Calculated properties

Formula & Case & Functional & Remark & Result \\
\hline
F-43m phase of AlAs with O-for-As substitution at 6.25% of the As positions (doping level 1.4×10²¹ cm⁻³) & non-SOC calculation, ordered array of charge-neutral dopants, undoped r2SCAN cell parameters, dopant point group 3m & r2SCAN & not checked against measurements; one dopant per cell can't show mixed charge states & number of delocalized host-band carriers per dopant atom 0.00 \\
Se-substituted 4H-SiC (P63mc, 2.78% of C atoms replaced, dopant density 1.3×10²¹ cm⁻³) & periodic array of neutral dopants, hexagonal site beside 4 Si, at the undoped r2SCAN lattice, site symmetry m, no SOC & r2SCAN & not checked against measurements; another form is close in energy, and other methods may prefer it; one dopant per cell can't show mixed charge states & number of delocalized host-band carriers per dopant atom 0.00 \\
Br-doped 2H-MoS$_{2}$ (P63/mmc) with 1.56% of S sites substituted (5.8×10²⁰ cm⁻³) & bulk layered material, dopants in the neutral charge state, periodically repeated, pristine-host r2SCAN+rVV10 cell, Cs (m) point symmetry at the dopant site, without SOC & r2SCAN on r2SCAN+rVV10 geometries & not checked against measurements; another form is close in energy, and other methods may prefer it; one dopant per cell can't show mixed charge states & number of delocalized host-band carriers per dopant atom 0.00 \\
InP (F-43m) at a substitutional Sc doping level of 6.1×10²⁰ cm⁻³ (In-site dopant fraction x = 3.12%) & neutral dopants in a periodic supercell, lattice constants fixed at the undoped r2SCAN+rVV10 values, without SOC & r2SCAN & not checked against measurements & number of delocalized host-band carriers per dopant atom 0.00 \\
3C-SiC (F-43m) with Tl on 6.25% of the C sites (3.0×10²¹ cm⁻³) & periodic array of neutral dopants, at the undoped r2SCAN lattice, no spin-orbit coupling & TASK on r2SCAN geometries & not checked against measurements; one dopant per cell can't show mixed charge states & number of delocalized host-band carriers per dopant atom 0.00 \\
O-doped 2H-WSe$_{2}$ (P63/mmc) with 1% of Se sites substituted (3.2×10²⁰ cm⁻³) & layered crystal in bulk form, neutral dopant superlattice, r2SCAN+rVV10 cell parameters of the undoped host, SOC excluded & r2SCAN on r2SCAN+rVV10 geometries & not checked against measurements & number of delocalized host-band carriers per dopant atom 0.00 \\
GaAs (F-43m) with Sb on 6.25% of the As sites (1.4×10²¹ cm⁻³) & periodic array of neutral dopants, at the undoped r2SCAN lattice, no spin-orbit coupling & LAK on r2SCAN geometries & not checked against measurements & number of delocalized host-band carriers per dopant atom 0.00 \\
S-substituted 4H-SiC (P63mc, 2.78% of C atoms replaced, dopant density 1.3×10²¹ cm⁻³) & periodic array of neutral dopants, hexagonal site beside 4 Si, at the undoped r2SCAN lattice, site symmetry m, no SOC & LAK on r2SCAN geometries & not checked against measurements; another form is close in energy, and other methods may prefer it; one dopant per cell can't show mixed charge states & number of delocalized host-band carriers per dopant atom 0.00 \\
Zn$_{2}$SnO$_{4}$ (P$_{4122}$) doped to 3.1×10²¹ cm⁻³ with Ge on the Zn sublattice (12.5% of sites) & charge-neutral periodic doping, site bonded to 4 oxygen atoms, cell fixed to the undoped r2SCAN lattice, dopant site symmetry 2, no spin-orbit interaction & TASK on r2SCAN geometries & not checked against measurements; another form is close in energy, and other methods may prefer it; one dopant per cell can't show mixed charge states & number of delocalized host-band carriers per dopant atom 0.00 \\
AlN (P63mc) with Pb on 2.78% of the Al sites (1.3×10²¹ cm⁻³) & periodic array of neutral dopants, at the undoped r2SCAN lattice, no spin-orbit coupling & TASK on r2SCAN geometries & not checked against measurements; one dopant per cell can't show mixed charge states & number of delocalized host-band carriers per dopant atom 0.00 \\
anatase TiO$_{2}$ (I41/amd) with Ge/(Ge+Ti) = 6.25% (1.8×10²¹ cm⁻³) & neutral dopants arranged periodically, fixed undoped r2SCAN cell, without spin-orbit interaction & r2SCAN & not checked against measurements & number of delocalized host-band carriers per dopant atom 0.00 \\
4H-SiC (P63mc) with Mn on 1.56% of the Si sites (7.6×10²⁰ cm⁻³) & periodic array of neutral dopants, site beside 4 C (quasi-cubic), at the undoped r2SCAN lattice, site symmetry 3m, no spin-orbit coupling & HSE06 on r2SCAN geometries & not checked against measurements; another form is close in energy, and other methods may prefer it; one dopant per cell can't show mixed charge states & number of delocalized host-band carriers per dopant atom 0.00 \\
O-doped 2H-MoS$_{2}$ (P63/mmc) with 2.08% of S sites substituted (7.7×10²⁰ cm⁻³) & layered crystal in bulk form, neutral dopant superlattice, r2SCAN+rVV10 cell parameters of the undoped host, SOC excluded & LAK on r2SCAN+rVV10 geometries & not checked against measurements & number of delocalized host-band carriers per dopant atom 0.00 \\
Be-substituted 4H-SiC (P63mc, 6.25% of C atoms replaced, dopant density 3.0×10²¹ cm⁻³) & periodically repeated neutral dopants, k site coordinated by 4 Si, r2SCAN lattice constants of the pristine host, site symmetry 3m, no SOC & r2SCAN & not checked against measurements; another form is close in energy, and other methods may prefer it; one dopant per cell can't show mixed charge states & number of delocalized host-band carriers per dopant atom 0.00 \\
Fd-3m diamond doped to a level of 5.5×10²¹/cm³ by replacing 3.12% of its C with N & non-SOC calculation, ordered array of charge-neutral dopants, undoped r2SCAN cell parameters, dopant point group 3m & LAK on r2SCAN geometries & not checked against measurements; one dopant per cell can't show mixed charge states & number of delocalized host-band carriers per dopant atom 0.00 \\
2H polytype of MoS$_{2}$ (P63/mmc) with selenium replacing 6.25% of the sulfur (2.3×10²¹ dopant atoms per cm³) & layered crystal in bulk form, neutral dopant superlattice, r2SCAN+rVV10 cell parameters of the undoped host, SOC excluded & r2SCAN on r2SCAN+rVV10 geometries & not checked against measurements & number of delocalized host-band carriers per dopant atom 0.00 \\
F-43m phase of InP with Sb-for-P substitution at 6.25% of the P positions (doping level 1.2×10²¹ cm⁻³) & neutral dopants in a periodic supercell, lattice constants fixed at the undoped r2SCAN+rVV10 values, without SOC & TASK on r2SCAN geometries & not checked against measurements & number of delocalized host-band carriers per dopant atom 0.00 \\
2H-MoS2 (P63/mmc) with C on 2.08% of the S sites (7.7×10²⁰ cm⁻³) & bulk layered crystal, periodic array of neutral dopants, at the undoped r2SCAN+rVV10 lattice, no spin-orbit coupling & LAK on r2SCAN+rVV10 geometries & not checked against measurements; one dopant per cell can't show mixed charge states & number of delocalized host-band carriers per dopant atom 0.00 \\
Si3Ge (P-4m2) with Pb on 2.08% of the Si sites (7.5×10²⁰ cm⁻³) & ordered alloy, periodic array of neutral dopants, site beside 2 Si and 2 Ge, at the undoped r2SCAN lattice, site symmetry mm2, no spin-orbit coupling & TASK on r2SCAN geometries & not checked against measurements; another form is close in energy, and other methods may prefer it & number of delocalized host-band carriers per dopant atom 0.00 \\
AlAs (F-43m) with C on 1.56% of the Al sites (3.4×10²⁰ cm⁻³) & periodic array of neutral dopants, at the undoped r2SCAN lattice, no spin-orbit coupling & TASK on r2SCAN geometries & not checked against measurements; one dopant per cell can't show mixed charge states & number of delocalized host-band carriers per dopant atom 0.00 \\
InGaZnO4 (R3m) with La on 11.1% of the Ga sites (1.4×10²¹ cm⁻³) & crystal with Ga and Zn in separate layers, periodic array of neutral dopants, at the undoped r2SCAN lattice, no spin-orbit coupling & HSE06 on r2SCAN geometries & not checked against measurements & number of delocalized host-band carriers per dopant atom 0.00; calculated E$_{C}$ − E$_{V}$ of the undoped host 2.995 eV; calculated lowest unoccupied minus highest occupied band energy in the doped supercell over the k-point set 3.101 eV \\
W_Ga-substituted α-Ga$_{2}$O$_{3}$ (R-3c) at an W fraction of 1.56% on the Ga site, 6.5×10²⁰ cm⁻³ & neutral dopants arranged periodically, fixed undoped r2SCAN cell, without spin-orbit interaction & r2SCAN & not checked against measurements; one dopant per cell can't show mixed charge states & number of delocalized host-band carriers per dopant atom 0.00 \\
monoclinic β polymorph of Ga$_{2}$O$_{3}$ (C2/m) with Ga-site V doping (site fraction 4.17%, dopant density 1.6×10²¹/cm³) & periodic neutral impurity centers of C$_{1h}$ symmetry, 6 O in the first coordination shell, pristine r2SCAN lattice vectors, non-SOC calculation & LAK on r2SCAN geometries & not checked against measurements; one dopant per cell can't show mixed charge states & number of delocalized host-band carriers per dopant atom 0.00 \\
monoclinic β polymorph of Ga$_{2}$O$_{3}$ (C2/m) with Ga-site Se doping (site fraction 4.17%, dopant density 1.6×10²¹/cm³) & periodic neutral impurity centers of C$_{1h}$ symmetry, 4 O in the first coordination shell, pristine r2SCAN lattice vectors, non-SOC calculation & TASK on r2SCAN geometries & not checked against measurements; another form is close in energy, and other methods may prefer it; one dopant per cell can't show mixed charge states & number of delocalized host-band carriers per dopant atom 0.00 \\